Simulation summary

Q: What does r²SCAN+SOC give for orthorhombic Ca2Zn2In (Immm, orthorhombic)?
A: The formation enthalpy is -0.40 eV/atom.

Task: estimate the DFT-r2SCAN result for LiHg2BSe4 (I-4).
Answer: atomic volume 23.1 A^3/atom